| Crystal | Space group | System | Functional | Remark | Result |
|---|---|---|---|---|---|
| 4H-SiC | P63mc | Cl on C's site next to Mg on Si's site, 4H polytype, charge 0, spin 1/2, on the hexagonal site of C and the quasi-cubic site of Si, about C1 symmetry, nucleus: C with 4 Si at 1.85 to 1.90 Å, 4.36 Å from the atom with the most spin | PBEsol on HSE06 geometries | - | isotropic ¹³C hyperfine coupling constant 29.8 MHz; axial component b of the carbon-13 hyperfine tensor (A∥ = a + 2b) 0.91 MHz; site spin magnetisation (Voronoi-cell integration) 0.013 electrons |
| cubic diamond (carbon) | - | complex of a S substitutional and a S substitutional (SC–SC), charge +1, spin 1/2, about C2h symmetry, nucleus: C with 4 C at 1.52 to 1.56 Å, 2.91 Å from the atom with the most spin, mean of 4 alike | r2SCAN on HSE06 geometries | in a test radical the isotropic part was over 25% off the all-electron value | isotropic ¹³C hyperfine coupling constant 12.6 MHz; axial component b of the carbon-13 hyperfine tensor (A∥ = a + 2b) 0.51 MHz |